Ga5InP4Sb2 in Pmm2 by DFT-r2SCAN -> density 4.832 g/cm³, mean distance to the nearest neighbour 2.428 Å, lattice constant a 4.060 Å, lattice constant b 12.18 Å, lattice constant c 5.773 Å, mean distance from the In site to its 4 nearest neighbours 2.570 Å
Ni5GaP in P4/mmm by PBEsol+DMFT -> largest lasting moment of a d shell in the paramagnet 0.035 μB, largest instantaneous moment of a d shell 0.993 μB, mass enhancement of the quasiparticles 1.325
HfZr3O8 in P-4m2 by DFT-r2SCAN -> lattice constant a 3.592 Å, lattice constant c 10.43 Å, density 7.160 g/cm³, mean distance to the nearest neighbour 2.070 Å
tetragonal FePtNiCu in I-4m2, #119 by MACE-MPA-0 (machine-learned potential) -> volume 12.8 Å³ per atom
AgVS2 in P63/mmc by PBEsol+DMFT -> largest lasting moment of a d shell in the paramagnet 0.336 μB, largest instantaneous moment of a d shell 1.871 μB, mass enhancement of the quasiparticles 1.309
tetragonal Ru4CoPtAl6 in P4/mmm, #123, +0.5% biaxial strain in the (001) plane by PET-OMat-S (machine-learned potential) -> energy relative to the unstrained cell 0.640 meV/atom, mean in-plane stress, positive in tension 1.524 GPa
orthorhombic TiRuSb2O8 in Amm2, #38 by v2-sregTM -> computed band gap 0.00 eV
tetragonal W3CoNi4 in P4/mmm, #123, on the lattice of Fe3CoNi4 by SCAN -> net magnetic moment 0.31 μB per atom
rhombohedral Ti2V3Fe in R-3m, #166 by DFT-HSE06 -> bulk modulus 195 GPa
orthorhombic Fe2Ir5 in Immm, #71 by MACE-MPA-0 (machine-learned potential) (remark: not the ground state; without LO-TO splitting) -> highest zone-center phonon frequency 211 cm⁻¹
triclinic C20H10N2 in P-1, #2, at 6 GPa by r²SCAN+D3(BJ) -> mean electron effective mass 1.84 electron masses
fcc argon, at 2 GPa by rVV10 (remark: doubtful) -> hole mass (harmonic mean over directions) 1.677 m_e